Simulation summary

the CH3NC(CH3)NCH2/Ru(10-11) adsorption system was studied in detailed balance with unit sticking on r2SCAN+rVV10//rev-vdW-DF2 (remark: the same calculation in rev-vdW-DF2 missed its lab check on binding energies), where its log10 of the desorption rate constant in s⁻¹ (200 °C) equals -25.3, its log10 of the desorption rate constant in s⁻¹ (300 °C) equals -17.6 and its log10 of the desorption rate constant in s⁻¹ (400 °C) equals -12.2.